Calculated properties

- Mg4La2PdAu (Amm2), Pt substituting for Au, 1 in 4: DFT-r2SCAN a-axis lattice constant 8.301 Å, b 4.416 Å, c-axis length 10.52 Å, average nearest-neighbor distance at the 9-coordinate dopant site 2.891 Å, volume change per atom -0.638 %
- ordered GaAs0.5Sb0.5 (Pmn2_1, No. 31), Sn at the Ga position (SnGa) (next to 1 As and 3 Sb), on 1 of 16 sublattice sites: DFT-PBEsol calculated HOMO-LUMO gap 0.000 eV
- LaInZnTeSe2 (Pm): DFT-r2SCAN cell volume per atom 32.4 A^3/atom
- WZr2Si2(100) slab (P4/mbm, No. 127), film thickness 10.0 Å: r2SCAN+SOC calculated E_gap 0.00 eV
- ordered In0.75Ga0.25Se (Pmm2, No. 25), Sn at the Ga position (SnGa), on 1 of 4 sublattice sites: MACE-MPA-0+D3(BJ) (machine-learned potential) substitution energy E_sub 0.49 eV
- CrCa2SbO6(010) slab (P2_1/c, No. 14), film thickness 11.0 Å: WC electron affinity (EA) 4.45 eV
- monoclinic Nb6C5 (C2/m, No. 12): BEEF-vdW electronic density of states near the Fermi level (within about 0.4 eV) 0.358 states/eV per atom
- ordered Sr0.5Ca0.5Pt4B (P-31m, No. 162), neutral vacant Pt site (VPt) (6-fold site), 36-atom supercell, elemental reference states: DFT-r2SCAN E_f 0.68 eV
- calcium metavanadate (CaV2O6) (C2/m, No. 12), C at the O position (C_O) (site 3 of 3), on 1 of 18 sublattice sites: DFT-HSE06 calculated widest gap in the density of states around E_F 2.446 eV, calculated HOMO-LUMO gap 2.446 eV, cell spin magnetic moment 2 μ_B
- PtSbAs (P213), (001) surface, 9.3 Å film: DFT-r2SCAN E_surf 0.99 J m⁻²
- ordered Ba2.5Sr0.5Pd2Cd2 (C2/m, No. 12): PET-OMat-S (machine-learned potential) cell volume per atom 33.0 A^3/atom
- Ge3Si (Pmm2): PET-MAD-S 1.6 (machine-learned potential) cell volume per atom 22.1 A^3/atom
- PbBaCl4 (P4/mmm, No. 123): DFT-r2SCAN cell volume per atom 30.7 A^3/atom
- NaCl-type tin(II) selenide, Nb at the Sn position (NbSn), x_Nb = 6.25%: DFT-HSE06 (remark: doubtful: the moment doesn't fit the electron count, so bands are partly filled on this k-mesh) calculated HOMO-LUMO gap 0.000 eV, cell spin magnetic moment 3.25 μ_B, largest atomic spin magnetic moment 2.195 μ_B
- HfPd2Ag (P4/mmm): r2SCAN+SOC electronic density of states near the Fermi level (within about 0.4 eV) 0.332 states/eV per atom
- TaTiN (P3m1, No. 156): PET-OMAD-S (machine-learned potential) C44 91.03 GPa, ν (Hill average) 0.301
- Cu16RuCo (C2/m, No. 12): MACE-MPA-0 (machine-learned potential) G_VRH 50.36 GPa, modulus of elasticity (Hill average) 134.8 GPa, ω_max(Γ) of the simulation cell 238.3 cm-1, enthalpy of mixing ΔH_mix from the I4/mmm end members CoCu8 and RuCu8 0.097 meV atom⁻¹, ν (Hill average) 0.338, polycrystalline longitudinal sound velocity 4.797 km/s
- strontium nitride hydride (Sr2NH) (R-3m, No. 166), neutral vacant Sr site (VSr), 28-site supercell: DFT-HSE06 calculated widest gap in the density of states around E_F 1.415 eV, calculated HOMO-LUMO gap 0.922 eV, cell spin magnetic moment 2 μ_B, largest atomic spin magnetic moment 0.623 μ_B
- Pb7S5Se2 (C2/m, No. 12), Sn at the Pb position (SnPb) (site 4 of 4), on 1 of 21 sublattice sites: DFT-r2SCAN a-axis lattice constant 7.404 Å, b 4.261 Å, c-axis length 24.48 Å, average nearest-neighbor distance at the 6-coordinate dopant site 2.971 Å, volume change per atom 0.004 %
- MnSeTe (P3m1, No. 156), 2D sheet, thickness 1 layer: DFT (LDA) (remark: doubtful) work function φ 4.67 eV
- SnIn2Au4Sb (Pmm2, No. 25): r2SCAN+D3(BJ)-ATM formation enthalpy -0.15 eV atom⁻¹
- GaIr3Y2 (P6_3/mmc, No. 194), Zn at the Ga position (ZnGa), on 1 of 6 sublattice sites: DFT-PBEsol substitution energy E_sub 0.79 eV
- Ga3Nb4Ta (C2/c, No. 15), neutral vacant Ta site (VTa), 32-site supercell: DFT-HSE06 electronic density of states near the Fermi level (within about 0.4 eV) 0.416 states/eV per atom
- Si5C (P2/m, No. 10), As at the Si position (AsSi) (site 3 of 5), on 1 of 20 sublattice sites: DFT-PBEsol electronic density of states near the Fermi level (within about 0.4 eV) 0.144 states/eV per atom